DFT results

Crystal  Symmetry  Method  Volume [Å³ per atom]
WRh4  I4/m  r²SCAN  14.1
MgCd3Hg2Te6  P3m1, no. 156  LDA  33.6